## amorphous InGaZnO4 (cooled at 3 K/ps), hydroxyl's O at an O vacancy holding two H (charge +2)
LAK ΔSCF on r²SCAN geometries results
remark: a learned potential made the glass; without the cell's charged background, about 0.2 eV higher per unit of positive charge; some sites include a lasting rearrangement of the glass
core-level O 1s binding-energy shift (relative to its element's mean in the defect-free film, mean over 7 sites): 1.53 eV
core-level O 1s binding-energy shift (relative to its element's mean in the defect-free film, lowest of 7 sites): 0.73 eV
core-level O 1s binding-energy shift (relative to its element's mean in the defect-free film, highest of 7 sites): 2.11 eV

## 1 ML H(fcc)/Ru(0001), O atom (bonded to C) of intact adsorbed CO, surface concentration Γ = 0.99 nm⁻²
PBEsol ΔSCF on r²SCAN+rVV10 geometries results
remark: not checked against measurements
core-level O 1s binding-energy shift (relative to O bonded to C in gaseous CO, after adding the adsorbate-free surface's work function): -5.34 eV

## (110) surface of molybdenum with a 2×1 superstructure of oxygen in threefold hollows at half-monolayer coverage, O atom (in C2F3O2; bonded to C) of reacted CF3COOH (split into C2F3O2 (on Mo) and H (on Mo)), surface concentration Γ = 0.89 nm⁻²
RPBE ΔSCF on r²SCAN+rVV10 geometries results
remark: not checked against measurements; other products may be lower
core-level O 1s binding-energy shift (relative to O bonded to C in gaseous CF3COOH, after adding the adsorbate-free surface's work function): -3.12 eV

## Si(001)/SiO$_2$/HfO$_2$ stack, O atom (bonded to 2 Si at 1.65 to 1.66 Å with an angle of 141°; 2.1 Å from the defect's centre; 0.1 Å into the Si from the Si/SiO2 interface at the channel's upper face) at a Si dangling bond (backed by two Si and one O) with added F (charge 0; 0.2 Å into the Si from the Si/SiO2 interface at the channel's upper face) in a stack
PBEsol ΔSCF on HSE06 geometries results
remark: atoms' shifts narrowly missed their lab check; one small model of the interface
core-level O 1s binding-energy shift (relative to the same atom without the defect): 0.16 eV
initial-state part of the O 1s shift (relative to the same atom without the defect): 0.16 eV
final-state (screening) part of the O 1s shift (relative to the same atom without the defect): 0.00 eV

## amorphous Al$_2$O$_3$/amorphous In$_3$GaZn$_2$O$_8$ heterostructure, O atom (bonded to 1 H at 0.98 Å, 1 Al at 2.01 Å and 1 In at 2.12 Å; bonded to the added H; 0.7 Å into the amorphous In3GaZn2O8 from the interface) at an O vacancy with added 2 H (charge +2; 2.0 Å into the amorphous In3GaZn2O8 from the interface) in a stack
HSE06 ΔSCF results
remark: atoms' shifts narrowly missed their lab check; one small model of the interface; includes a wider rearrangement of the stack; the passivant doesn't stay bonded at the defect
core-level O 1s binding-energy shift (relative to the mean line inside the amorphous In3GaZn2O8 without the defect): 1.54 eV

## α-cristobalite SiO2(101) with 4.9 single silanols per nm², O atom (in C6H20HfN3O3Sn; bonded to H and Hf; one of 2 alike) of the adsorbed product of the step Hf-O-H* + Sn(NMe2)4 → Hf-O-Sn(NMe2)3* + HNMe2 (earlier: HfCl4 binds at O-H and loses Cl as HCl, then H2O replaces the grafted group's Cl with OH, releasing HCl (three times)), coverage 0.61 per nm²
HSE06 ΔSCF on r²SCAN+rVV10 geometries results
remark: not checked against measurements; the product may have lower forms
core-level O 1s binding-energy shift (relative to O bonded to 2 H in gaseous H2O): -2.52 eV

## monoclinic HfO$_2$, $\mathrm{V_{O}}$-$\mathrm{Al_{Hf}}$ pair, charge +1, on the O site with 3 Hf at 2.04 to 2.14 Å, atom: O with 1 Al at 1.91 Å and 2 Hf at 2.04 to 2.07 Å, 1.9 Å from the defect
PBEsol ΔSCF on r²SCAN geometries results
remark: such values missed their lab check
core-level O 1s binding-energy shift (relative to the same site in the perfect crystal): 0.31 eV
core-level O 1s binding-energy shift (relative to the mean over O's sites in the perfect crystal): 0.08 eV

## monoclinic HfZrO$_4$ in Pc, monoclinic, $\mathrm{Al_{Zr}}$, polar orthorhombic phase, Hf and Zr in alternate (001) planes, charge -1, atom: O with 1 Al at 2.04 Å, 2 Hf at 2.09 to 2.22 Å and 1 Zr at 2.37 Å, 2.0 Å from the defect
r²SCAN ΔSCF results
remark: such values missed their lab check
core-level O 1s binding-energy shift (relative to the same site in the perfect crystal): -0.48 eV
core-level O 1s binding-energy shift (relative to the mean over O's sites in the perfect crystal): -0.26 eV
initial-state part of the O 1s shift (relative to the same site in the perfect crystal): -0.53 eV
final-state (screening) part of the O 1s shift (relative to the same site in the perfect crystal): 0.05 eV

## amorphous In2O3, O atom (of a hydroxyl; neighbours In at 2.18 Å (which has 6 O), In at 2.23 Å (5 O), In at 2.36 Å (6 O); H at 0.984 Å; 0.98 Å from the defect) at interstitial H (charge +1; as a hydroxyl; nearest metals In at 2.5 Å, In at 2.6 Å, In at 2.9 Å, In at 3.1 Å and In at 3.3 Å)
LAK ΔSCF on r²SCAN geometries results
remark: a learned potential made the glass; the structure isn't a minimum in HSE06; without the cell's charged background, about 0.2 eV higher per unit of positive charge
core-level O 1s binding-energy shift (relative to its element's mean in the defect-free film): 2.24 eV

## SiO2 on Si(001) (model 2), O atom (bonded to 2 Si at 1.61 to 1.66 Å with an angle of 148°; 3.4 Å from the defect's centre; 1.3 Å into the amorphous SiO2 from the interface) at a Si dangling bond (backed by three Si, a model of the Pb1 centre) (charge -1; 0.9 Å into the Si from the interface) in a stack
r²SCAN ΔSCF on HSE06 geometries results
remark: atoms' shifts narrowly missed their lab check; one small model of the interface
core-level O 1s binding-energy shift (relative to the mean line inside the amorphous SiO2 without the defect): -1.03 eV

## amorphous mixed oxide of indium, gallium and zinc in the atomic proportions 2:1:1, O atom (neighbours Ga at 1.89 Å (which has 4 O), Zn at 2.02 Å (4 O), In at 2.27 Å (6 O), In at 2.35 Å (6 O)), undefected host, quenched structure no. 6
LAK ΔSCF on r²SCAN geometries results
remark: not checked against measurements; a learned potential made the glass
core-level O 1s binding-energy shift (relative to its element's mean in the defect-free film): 0.00 eV

## dimerized Si(100) (2×1) with a monolayer of Cl, one on each dimer atom, O atom (in Cl2MoO2; bonded to Mo) of reacted MoO2Cl2 (turned into Cl3MoO2 (with Cl from the slab, on Si)), surface concentration Γ = 0.85 nm⁻²
HSE06 ΔSCF on r²SCAN+rVV10 geometries results
remark: not checked against measurements; other products may be lower; less sure, as electrons probably drifted into a level that the hole pulls down
core-level O 1s binding-energy shift (relative to O bonded to Mo in gaseous MoO2Cl2): -1.41 eV

## amorphous HfO$_2$/amorphous InGaZnO$_4$ heterostructure, O atom (bonded to 2 Zn at 1.85 to 1.87 Å and 1 In at 2.01 Å; 3.8 Å from the defect's centre; at the interface) at an O vacancy with added F (charge +1; 0.8 Å into the amorphous InGaZnO4 from the interface) in a stack
PBEsol ΔSCF on HSE06 geometries results
remark: atoms' shifts narrowly missed their lab check; one small model of the interface; includes a wider rearrangement of the stack; atoms move off their sites
core-level O 1s binding-energy shift (relative to the mean line inside the amorphous InGaZnO4 without the defect): -0.31 eV
initial-state part of the O 1s shift (relative to the mean line inside the amorphous InGaZnO4 without the defect): -0.39 eV
final-state (screening) part of the O 1s shift (relative to the mean line inside the amorphous InGaZnO4 without the defect): 0.08 eV

## TiN(001)/m-HfO$_2$(010)/TiN(001) stack with 3.7 extra O atoms per nm², O atom (bonded to 1 Ti at 1.96 Å and 2 Hf at 2.02 to 2.04 Å; 0.1 Å from the defect's centre; 1.9 Å into the monoclinic HfO2(010) from the electrode's outer plane) at an O vacancy (2.0 Å into the monoclinic HfO2(010) from the electrode's outer plane) in a stack
PBEsol ΔSCF on r²SCAN geometries results
remark: atoms' shifts narrowly missed their lab check; one small model of the interface; includes a wider rearrangement of the stack; atoms move off their sites; the defect has rebonded away from its first site
core-level O 1s binding-energy shift (relative to the same atom without the defect): -0.46 eV
initial-state part of the O 1s shift (relative to the same atom without the defect): -0.16 eV
final-state (screening) part of the O 1s shift (relative to the same atom without the defect): -0.30 eV

## amorphous mixed oxide of indium, gallium and zinc in the atomic proportions 5:1:3, O atom (of a hydroxyl; neighbours Ga at 1.90 Å (which has 4 O), Zn at 1.99 Å (4 O); H at 0.966 Å; 0.97 Å from the defect) at interstitial H (charge +1; as a hydroxyl; nearest metals Ga at 2.4 Å, Zn at 2.5 Å, Zn at 2.6 Å, Zn at 3.1 Å and Ga at 3.2 Å)
r²SCAN ΔSCF results
remark: a learned potential made the glass; includes a lasting rearrangement of the glass; without the cell's charged background, about 0.2 eV higher per unit of positive charge
core-level O 1s binding-energy shift (relative to its element's mean in the defect-free film): 1.95 eV

## hydroxylated ($\bar{1}$11) surface of monoclinic ZrO$_2$ with 4.5 bridging OH groups per nm², O atom (bonded to C, and to Zr of the surface; accepting an H bond from O) of intact adsorbed hexafluoroacetylacetone (enol), surface concentration Γ = 0.75 nm⁻²
PBEsol ΔSCF on r²SCAN+rVV10 geometries results
remark: not checked against measurements; at best metastable, as a reacted form is lower; a bond of the surface opens
core-level O 1s binding-energy shift (relative to O bonded to C in gaseous Hhfac): -2.61 eV

## amorphous Ga2O3, O atom (neighbours Ga at 1.88 Å (which has 5 O), Ga at 1.89 Å (5 O), Ga at 1.91 Å (5 O)), defect-free, quenched sample 4
HSE06 ΔSCF on r²SCAN geometries results
remark: not checked against measurements; a learned potential made the glass
core-level O 1s binding-energy shift (relative to its element's mean in the defect-free film): 0.05 eV

## wurtzite ZnO in P6$_3$mc, hexagonal, $\mathrm{Mg_{Zn}}$-$\mathrm{Al_{Zn}}$ pair, charge +1, atom: O with 1 Al at 1.79 Å, 1 Mg at 2.01 Å and 2 Zn at 2.05 Å, 1.8 Å from the defect
r²SCAN ΔSCF results
remark: such values missed their lab check
core-level O 1s binding-energy shift (relative to the perfect crystal): 1.06 eV
initial-state part of the O 1s shift (relative to the perfect crystal): 0.60 eV
final-state (screening) part of the O 1s shift (relative to the perfect crystal): 0.46 eV

## bare AlN(10-10), O atom (bonded to H and C, and to Al of the surface) of intact adsorbed MeOH, coverage 1.08 per nm²
r²SCAN ΔSCF on r²SCAN+rVV10 geometries results
remark: not checked against measurements; at best metastable, as a reacted form is lower
core-level O 1s binding-energy shift (relative to O bonded to H and C in gaseous MeOH): 0.79 eV
initial-state part of the O 1s shift (relative to O bonded to H and C in gaseous MeOH): 2.77 eV
final-state (screening) part of the O 1s shift (relative to O bonded to H and C in gaseous MeOH): -1.98 eV

## clean NiAl(110), O atom (in C3NiO3; bonded to C; O-C 1.14 Å) of reacted Ni(CO)4 (split into C3NiO3 (on Al and Ni) and CO (on Ni)), surface concentration Γ = 1.08 nm⁻²
RPBE ΔSCF on r²SCAN+rVV10 geometries results
remark: not checked against measurements; other products may be lower; a charge-transfer final state, so the main line may lie higher
core-level O 1s binding-energy shift (relative to O bonded to C in gaseous Ni(CO)4, after adding the adsorbate-free surface's work function): -2.67 eV

## clean Ir(111), O atom (bonded to 3 Ir of the surface) of reacted RuO4 (split into O3Ru (on Ir) and O (on Ir)), surface concentration Γ = 0.98 nm⁻²
PBEsol ΔSCF on r²SCAN+rVV10 geometries results
remark: not checked against measurements; other products may be lower
core-level O 1s binding-energy shift (relative to O bonded to Ru in gaseous RuO4, after adding the adsorbate-free surface's work function): -3.25 eV

## amorphous In-Ga-Zn oxide (In:Ga:Zn = 1:1:2), O atom (neighbours Ga at 1.88 Å (which has 4 O), Zn at 1.96 Å (4 O), In at 2.16 Å (4 O), Zn at 2.28 Å (4 O); 2.61 Å from the defect) at an O vacancy holding one H (charge +1; as H on metal; the missing O was bonded to 1 In, 1 Ga and 1 Zn; nearest metals Ga at 1.6 Å, In at 2.1 Å, Zn at 2.4 Å, Zn at 3.2 Å and Zn at 3.3 Å)
r²SCAN ΔSCF results
remark: not checked against measurements; a learned potential made the glass; without the cell's charged background, about 0.2 eV higher per unit of positive charge
core-level O 1s binding-energy shift (relative to its element's mean in the defect-free film): 0.78 eV

## amorphous HfO2 on monolayer MoS2, O atom (bonded to 3 Hf at 2.05 to 2.29 Å; 6.2 Å into the amorphous HfO2 from the interface) in a stack
r²SCAN ΔSCF on HSE06+D3(BJ) geometries results
remark: atoms' shifts narrowly missed their lab check; one small model of the interface
core-level O 1s binding-energy shift (relative to the mean line inside the amorphous HfO2): -0.30 eV

## a-HfO$_2$ on a-SiO$_2$ (model 2), O atom (bonded to 2 Si at 1.65 to 1.68 Å and 1 Hf at 2.25 Å; 0.6 Å into the amorphous SiO2 from the interface) in a stack
HSE06 ΔSCF results
remark: atoms' shifts narrowly missed their lab check; one small model of the interface; includes this model's interface dipole
core-level O 1s binding-energy shift (relative to the mean line inside the amorphous HfO2): 2.33 eV

## amorphous Al$_2$O$_3$/amorphous InGaZnO$_4$ heterostructure, O atom (bonded to 1 Ga at 1.87 Å and 2 In at 2.07 to 2.15 Å; 1.3 Å into the amorphous InGaZnO4 from the interface) in a stack
r²SCAN ΔSCF on HSE06 geometries results
remark: atoms' shifts narrowly missed their lab check; one small model of the interface
core-level O 1s binding-energy shift (relative to the mean line inside the amorphous InGaZnO4): -0.12 eV

## amorphous mixed oxide of indium, gallium and zinc in the atomic proportions 1:3:6, O atom (of those within 4 Å) whose 1s level changes most at an O vacancy holding two H (charge 0)
HSE06 ΔSCF on r²SCAN geometries results
remark: not checked against measurements; a learned potential made the glass; some sites include a lasting rearrangement of the glass
core-level O 1s binding-energy shift (relative to its element's mean in the defect-free film, mean over 4 sites): 0.07 eV
core-level O 1s binding-energy shift (relative to its element's mean in the defect-free film, lowest of 4 sites): -0.62 eV
core-level O 1s binding-energy shift (relative to its element's mean in the defect-free film, highest of 4 sites): 0.67 eV
scatter (1σ) of the core-level O 1s binding-energy shift (over 4 sites): 0.55 eV